DFT results

Calculations on aniline adsorbed on bare amorphous HfO2 surface (lateral cell area: 1.19 nm²) with r2SCAN+rVV10 (remark: one patch of a glass that a learned potential made) yield an E_ads of the molecule (negative = bound) of -2.13 eV.
Calculations on interstitial F in a non-crystalline In-Ga-Zn mixed oxide (In:Ga:Zn = 2:2:1 by moles of metal) (fluoride site in the -1 state, cation–F distances 2.19 Å (In), 2.21 Å (Ga), 2.21 Å (In), EF at the CB edge, vs. ½F2) with HSE06 (relaxed in HSE06) (remark: a learned potential made the glass; not checked against measurements; one site in one model) yield an E_form, charge state -1 of -3.04 eV.